Calculated properties

r2SCAN gives Ga8Os4Y3 (Pm-3m) a volume of 18.1 Å3/atom. r²SCAN+rVV10 predicts that Pr2Si2C9 (P6/mmm) has a volume of 12.8 Å3/atom.